| formula | system | method | remark | result |
|---|---|---|---|---|
| clean GaP(110) surface | etch step HBr(g) → Br (on 1 Ga) + H (on 1 P) (HBr splitting its H-Br bond, starting over Ga and P), surface area of 1.25 nm² per cell | rev-vdW-DF2//r2SCAN+rVV10 | not checked against measurements | adsorption energy before reaction (negative if bound) -0.36 eV; reaction energy (from the separated reactants to the product) -1.39 eV; energy of the same dissociation (from the separated reactants to its lowest product found, which may be bonded otherwise than in the equation) -1.55 eV |
| pristine GaAs(110) surface with −1.5% strain applied in the surface plane | reaction Ga(CH3)3(g) → Ga(CH3)2* + CH3* (dissociative adsorption; Ga(CH3)2 goes to the As atom and CH3 to the Ga atom) at two bonded surface atoms (bare Ga and bare As), A = 1.31 nm² per surface cell | r2SCAN+rVV10 | not checked against measurements | adsorption energy before reaction (negative if bound) -0.97 eV; reaction energy (from the separated reactants to the product) -1.37 eV |
| fluorinated (0001)-oriented alpha-phase Al2O3, fluorine areal density 10.2×10¹⁴ cm⁻² | ligand transfer F* + AlCl(CH3)2 → CH3* + AlFCl(CH3), which hands CH3 to a top Al atom (originally bonded to 2 O and 2 F; already with 2 CH3 in place of as many F), surface area of 1.37 nm² per cell | r2SCAN+rVV10 | not checked against measurements; the starting surface has a lower form | adsorption energy before reaction (negative if bound) -1.58 eV; reaction energy (from the separated reactants to the adsorbed products, before desorption) 0.72 eV |
| sixfold-coordinated site on GaF3(01-12) | ligand transfer F* + SiCl2(CH3)2 → Cl* + SiFCl(CH3)2, which hands Cl to a top Ga atom (originally bonded to 6 F), surface area of 2.01 nm² per cell | rev-vdW-DF2//r2SCAN+rVV10 | not checked against measurements | adsorption energy before reaction (negative if bound) -0.90 eV; reaction energy (from the separated reactants to the separated products) -0.66 eV; reaction energy (from the separated reactants to the adsorbed products, before desorption) -1.66 eV; desorption energy of the gaseous product 1.00 eV |
| SiO2(101) (α-cristobalite) with 4.9 F nm⁻² | etch step (*O)2SiF2 + F(g) → (*O)SiF3 + *O• (F• breaking the Si-O back bond, from the Si side; once the site has reacted with 1 HF), surface area of 1.63 nm² per cell | ωB97M-V//r2SCAN+rVV10 | not checked against measurements; a structure isn't fully relaxed | adsorption energy before reaction (negative if bound) -0.11 eV |
| surface-fluorinated monoclinic HfO2(-111) (F coverage: 18.3 atoms/nm²) | ligand transfer F* + Htfac → tfac* + HF (tfac = trifluoroacetylacetonate), which hands tfac to a top Hf atom (originally bonded to 5 F and 3 O), surface area of 1.31 nm² per cell | ωB97M-V//r2SCAN+rVV10 | not checked against measurements; the starting site has a lower form; the surface is metastable, as it has a lower form | adsorption energy before reaction (negative if bound) -1.15 eV; reaction energy (from the separated reactants to the separated products) -0.40 eV; reaction energy (from the separated reactants to the adsorbed products, before desorption) 0.35 eV |
| clean Ge(111)-2×2 with adatoms | reaction Si4H10(g) → Si2H5* + Si2H5* (dissociative adsorption; Si2H5 goes to the Ge rest atom and Si2H5 to the Ge adatom) at an adatom and the nearest rest atom (bare Ge and bare Ge), 1.66 nm² cell | HSE06-D3(BJ)//r2SCAN+rVV10 | not checked against measurements | adsorption energy before reaction (negative if bound) -0.90 eV; reaction energy (from the separated reactants to the product) -1.91 eV |
| Si(100)-(2×1) with a monolayer of hydrogen (one H on every dimerized Si) | reaction Si-H* + SiH2(NEt2)2 → Si-NEt2* + SiH3(NEt2) (ligand's swap with surface hydrogen), in-plane supercell area of 1.18 nm² | HSE06-D3(BJ)//r2SCAN+rVV10 | not checked against measurements | adsorption energy before reaction (negative if bound) -0.77 eV; reaction energy (from the separated reactants to the separated products) 0.03 eV; reaction energy (from the separated reactants to the adsorbed products, before desorption) -0.55 eV; desorption energy of the gaseous product 0.58 eV |
| β-Si3N4(0001) with a mixed termination of 6.0 NH and 6.0 F per nm² | etch step (*N)SiF3 + HF(g) → *NH + SiF4(g) (HF breaking the last Si-N back bond; once the site has reacted with 2 HF), simulation cell of 1.50 nm² | r2SCAN+rVV10 | not checked against measurements | adsorption energy before reaction (negative if bound) -0.37 eV; reaction energy (from the separated reactants to the separated products) -0.77 eV; reaction energy (from the separated reactants to the adsorbed products, before desorption) -1.05 eV; desorption energy of the gaseous product 0.28 eV |
| AlN(10-10) fully covered by OH on the top Al sites and H on the top N sites, one per site | reaction O-H* + SiH3(NiPr2) → O-SiH3* + HNiPr2 (first ligand exchange), A = 0.93 nm² per surface cell | r2SCAN+rVV10 | not checked against measurements | adsorption energy before reaction (negative if bound) -0.67 eV; reaction energy (from the separated reactants to the separated products) -0.80 eV; reaction energy (from the separated reactants to the adsorbed products, before desorption) -1.46 eV; desorption energy of the gaseous product 0.65 eV |
| (2×1) Si0.5Ge0.5(100) with one hydrogen atom chemisorbed on each atom of the surface dimers | etch step (*GeH)(*Si)2Si(OH) + H2O(g) → (*Si)2Si(OH)2 + *GeH2 (H2O breaking the Si-Ge dimer bond), silicon atom with starting bonds of 1.66 Å to oxygen, 2.35 and 2.36 Å to silicon and 2.47 Å to germanium, losing the 2.47 Å bond, 1.22 nm² simulation cell | HSE06-D3(BJ)//r2SCAN+rVV10 with a ωB97M-V cluster correction | not checked against measurements; one random arrangement of the alloy | adsorption energy before reaction (negative if bound) -0.46 eV |
| hydroxylated wurtzite ZnO(0001) with 5.6 bridging OH/nm² | reaction O-H* + Zn(iPr)2 → O-Zn(iPr)* + C3H8 (first ligand exchange), A = 1.08 nm² per surface cell | RPBE//r2SCAN+rVV10 | not checked against measurements; the polar slab has an unscreened field | adsorption energy before reaction (negative if bound) 0.54 eV; reaction energy (from the separated reactants to the separated products) -0.81 eV; reaction energy (from the separated reactants to the adsorbed products, before desorption) -0.54 eV; desorption energy of the gaseous product -0.27 eV |